Crystal, System, Functional, ΔZPE of reaction (separated reactants → product) [eV]
(2×1)-reconstructed Si(100) carrying one F on every dimer atom, "etch step (*Si)2(*SiF)GeF + F(g) → (*Si)2GeF2 + *SiF• (F• breaking the Ge-Si dimer bond, from the Ge side; Ge in place of the reacting Si atom), surface area of 1.18 nm² per cell", r2SCAN+rVV10, 0.04